Computed values

r2SCAN meta-GGA predicts that zirconium monosulfide in #129 (ε_biax = -3% in the (110) plane) has a perpendicular strain ε_⊥ along the (110) normal of 1.018 %. HSE06+D3 predicts that GeCl2Br2 in #15 (at 6 gigapascals) has a mean atomic volume of 24.1 Å³/atom. GW (G0W0@r²SCAN) gives ordered In0.5Sc0.5BN2 in #156 a computed minimum direct band gap of 2.262 eV and a median photon energy of the optical transitions of 7.675 eV. DFT (PBEsol) gives Y2Sn in #129 (remark: doubtful: the average over energy may be far from the value at the Fermi level itself, and can even change the other way) a density of electronic states g(E) within roughly 0.2 eV on either side of the Fermi level of 0.822 states/eV per atom.